high quartz (SiO$_{2}$)
functional: DFT-PBEsol
m$_{e}$*: 0.52 m₀
experimental value: SiO2 (amorphous): electron mass 0.5 m_e (film, tunnelling effective mass, thermally grown thin oxide, Fowler-Nordheim tunnelling)

tetragonal BNbO$_{4}$ [I4$_{1}$/amd], sheared by +4.5% between the [110] and [001] axes
functional: DFT-PBE
remark: doubtful
m$_{e}$*: 7.62 m₀

tetragonal TiCaO$_{3}$, under uniaxial strain of -1% in the [110] direction
functional: GLLB-SC
remark: doubtful
m$_{e}$*: 0.98 m₀

trigonal Al$_{3}$B$_{3}$N$_{5}$P [P3m1]
functional: rev-vdW-DF2
m$_{e}$*: 0.11 m₀

cubic PtZrGe [F$\bar{4}$3m]
functional: SCAN
m$_{e}$*: 1.16 m₀

hexagonal HgCaGeSe$_{3}$ [P$\bar{6}$]
functional: DFT (LDA)
m$_{e}$*: 1.45 m₀

tetragonal AlGaScN$_{3}$ [I4mm], (001) biaxial strain, ε = -1%
functional: MS2
remark: doubtful
m$_{e}$*: 0.30 m₀

rhombohedral AlBAs$_{2}$ [R3m], under uniaxial strain of +2.4% in the [1$\bar{1}$00] direction
functional: DFT-PBE
remark: doubtful: the gap is so narrow that the bands may be inverted
m$_{e}$*: 0.10 m₀

monoclinic PtSnS$_{4}$ [P2/m], (001) biaxial strain, ε = +2%
functional: GLLB-SC
m$_{e}$*: 0.56 m₀

Cs2HgS [Fm-3m]
functional: DFT-PBEsol
m$_{e}$*: 0.29 m₀

orthorhombic Cd$_{4}$SeTe$_{3}$ [Pmm2], (100) biaxial strain, ε = -1.5%
functional: r²SCAN+rVV10
m$_{e}$*: 0.09 m₀

monoclinic Al$_{4}$As$_{3}$Sb [Cm], (010) biaxial strain, ε = +4.5%
functional: BLYP
m$_{e}$*: 0.07 m₀

tetragonal SrBaLi$_{2}$Br$_{6}$ [P4/mmm]
functional: DFT-PBEsol
m$_{e}$*: 0.30 m₀

LiMn2N2F2 [Cm]
functional: DFT-PBE
remark: not the ground state; doubtful
m$_{e}$*: 3.39 m₀

CdZn3O4, sheet
functional: DFT-PBEsol
m$_{e}$*: 0.38 m₀

orthorhombic TaBiPb$_{2}$O$_{6}$ [Pmm2]
functional: rVV10
m$_{e}$*: 0.53 m₀

trigonal TiSi$_{7}$C$_{8}$ [P3m1], (0001) biaxial strain, ε = -1.5%
functional: GFN1-xTB (tight binding)
remark: doubtful: the gap is so narrow that the bands may be inverted
m$_{e}$*: 1.78 m₀

tetragonal TaYO$_{4}$ [P$\bar{4}$m2]
functional: DFT-PBE
remark: doubtful
m$_{e}$*: 0.69 m₀

orthorhombic Zr$_{2}$SrBaO$_{6}$ [Pmm2]
functional: DFT-PBEsol
m$_{e}$*: 0.57 m₀

trigonal Ga$_{3}$InN$_{4}$ [P3m1]
functional: DFT-PBE
m$_{e}$*: 0.10 m₀

hexagonal MoWS$_{2}$Se$_{2}$ [P$\bar{6}$m2]
functional: PBE+D3(BJ)
m$_{e}$*: 0.50 m₀

rhombohedral NbTaAg$_{2}$O$_{6}$ [R3], (0001) biaxial strain, ε = +1%
functional: DFT-PBEsol
m$_{e}$*: 0.66 m₀

orthorhombic CaNaI$_{3}$ [Pnma]
functional: revPBE
m$_{e}$*: 0.93 m₀

Bi$_{2}$Te$_{2}$Se, freestanding sheet, under an in-plane biaxial strain of +2%
functional: DFT (LDA)
m$_{e}$*: 0.09 m₀